DFT results

LDA predicts that a neutral ruthenium vacancy in cubic Rh3Ru in Pm-3m (32-atom supercell) has a density of states within about 0.4 eV of the Fermi level of 1.155 states/eV per atom.

r2SCAN gives a neutral platinum-on-indium antisite (4-fold site) in monoclinic In2PtSc in C2/m (32-atom supercell) a density of states within about 0.4 eV of the Fermi level of 0.512 states/eV per atom.

MVS predicts that a neutral La-on-Ni antisite (site 2 of 3) in La2Ni4GeSi3 in P-4m2 (30-atom cell) has a density of states within about 0.4 eV of the Fermi level of 0.510 states/eV per atom.

r²SCAN0 predicts that Sn substituting for Tl in PdTl2F6 in Fm-3m (1 in 8) (remark: doubtful) has a calculated widest gap near the Fermi level of 3.681 eV.

r2SCAN gives a neutral scandium-on-silver antisite in tetragonal ZnAgAu2Sc2Mg2 in P-4m2 (32-atom supercell) a density of states within about 0.4 eV of the Fermi level of 0.531 states/eV per atom.

TM gives tetragonal BiSn2Pd9 in P4/mmm (remark: doubtful: it includes the strain energy of another functional's geometry) an energy of formation of -0.49 eV per atom.

PET-OMat-S (machine-learned potential) gives an arsenic-for-tin substitution (site 1 of 6) in monoclinic ordered Sn0.6Ge0.4 in C2 (1 of 18 replaced) a substitution energy of 0.05 eV.

r²SCAN+D4 gives As substituting for Te (site 3 of 5) in a sheet of In2Ga4Te5Se (1 in 15) (remark: doubtful) a net spin moment of the cell of 0.500 μB and a largest spin moment on one atom of 0.063 μB.

SCAN+rVV10 predicts that hexagonal CoZr3Hf3Sb2 in P-62m (remark: doubtful: it includes the strain energy of another functional's geometry) has an energy of formation of -0.63 eV per atom.

HSE06 gives cubic AlV4Se8(001) in F-43m (5.0 Å slab) a net moment of 0.54 μB per atom.

HSE12s predicts that the (101) surface of Rh5Pd in P4/mmm (10.4 Å film) has a calculated band gap of 0.00 eV.

HSE06 gives trigonal ZnVSrF6(11-20) in P312 (5.4 Å slab) an electron affinity of 2.20 eV.

PBEsol+DMFT gives tetragonal Al5Mn2Sc(100) in I4/mmm (3.9 Å slab) a largest lasting moment of a d shell in the paramagnet of 3.579 μB and a largest instantaneous moment of a d shell of 3.706 μB.

r2SCAN gives Nb substituting for Ti (site 1 of 3) in Ti5RuFe4 in P4/mmm (1 in 20) a substitution energy of 0.87 eV.

PBEsol predicts that the neutral hydrogen interstitial in double perovskite YNaCs2Cl6 (30-atom supercell, elemental reference states) has a defect formation energy of 2.36 eV.

r2SCAN gives a neutral zinc-on-rhodium antisite (site 1 of 2) in tetragonal ZnRh3 in I4/mmm (32-atom supercell) a mean outward shift of the defect site's first shell of neighbours of 0.008 Å and a largest shift of a host atom of 0.014 Å.

r2SCAN predicts that Cu5SbAs2Se8 in P1 (far pair) has a lattice constant a of 7.816 Å, a lattice constant b of 7.814 Å, a lattice constant c of 12.77 Å and a shortest distance between the two Sb atoms of 5.874 Å.

HSE06 gives a molybdenum-for-phosphorus substitution (site 2 of 2) in monoclinic CaP2N4 in Cc (1 of 8 replaced) a substitution energy of 2.61 eV.

r²SCAN+SOC gives a neutral N interstitial in ZrNb2MoN4 in P3m1 (32-atom cell) a density of states within about 0.4 eV of the Fermi level of 0.307 states/eV per atom.

PBEsol gives tetragonal GaNiPdMn(100) in I-4m2 (7.6 Å slab) a density of states within about 0.2 eV of the Fermi level of 0.625 states/eV per atom, a spin polarisation near the Fermi level of -2.57 % and a largest spin moment on one atom of 4.034 μB.

PBEsol predicts that orthorhombic BiPd4InSb2 in Imm2 has an energy of formation of -0.42 eV per atom.

PBEsol gives a neutral mercury vacancy (site 1 of 2) in tetragonal Zn4Hg3S7 in I-4m2 (28-atom supercell) (remark: doubtful) a net spin moment of the cell of 0.332 μB and a largest spin moment on one atom of 0.036 μB.

HSE06 predicts that monoclinic MnTiS4 in P2/m has a largest spin moment on one atom of 3.353 μB.

HSE06 predicts that cubic PtSbSe(001) in P2_13 (6.3 Å slab) (remark: doubtful: it includes the strain energy of another functional's geometry) has a surface energy of 0.48 J/m².

r²SCAN+D3(BJ)-ATM gives rhombohedral Mo15Sr in R-3m (far configuration) a density of states within about 0.4 eV of the Fermi level of 0.617 states/eV per atom.

AM05 gives an indium-for-gallium substitution (site 2 of 5) in orthorhombic Ga7CuBa2 in Cmm2 (1 of 21 replaced) (remark: doubtful: it includes the strain energy of another functional's geometry) a substitution energy of 0.32 eV.

rev-vdW-DF2 predicts that a gold-for-bismuth substitution (next to 3 S) in trigonal Bi3Te2S in P-3m1 (1 of 18 replaced) (remark: doubtful: it includes the strain energy of another functional's geometry) has a substitution energy of 1.57 eV.

r2SCAN predicts that orthorhombic IrZrSi(100) in Pnma (13.0 Å slab) has a surface energy of 2.62 J/m².

r2SCAN gives monoclinic Ag3SbTe4 in C2/m a lattice constant a of 11.77 Å, a lattice constant b of 8.428 Å and a lattice constant c of 4.335 Å.

HSE06+D3(BJ) predicts that a two-dimensional (2D) nanosheet of monoclinic SnW2TaS8 in Cm (1 ML) (remark: doubtful: it includes the strain energy of another functional's geometry) has an energy of formation of -0.67 eV per atom.

LDA gives TiAsS4 in P2/m a density of states within about 0.2 eV of the Fermi level of 0.448 states/eV per atom.

PBEsol gives a slab model of the (100) surface of Sn4Rh3 (roughly 12 Å in thickness, outermost Rh sites occupied by Ni) a calculated band gap of 0.00 eV.